(10-11) Be2 Sc1 surface (space group P6/mmm, #191) by r²SCAN => electron work function 3.40 eV
WSe2: monolayer WSe2 with 2 O added and 1 Se removed, structure 992b25 by PBEsol => energy change from the start -0.34 eV